| Crystal | Symmetry | System | Theory | ΔE_f [eV] |
|---|---|---|---|---|
| Hf2 S4 Se2 Sn1 | Cm | neutral hafnium vacancy (V_Hf) (site 1 of 2), 27-atom cell, from the pure elements | rev-vdW-DF2 | 7.24 |
| Al3 As4 In3 P2 | C222 | neutral arsenic antisite on the aluminum site (As_Al) (next to 4 As), 24-atom cell, from the pure elements | DFT-r2SCAN | 2.82 |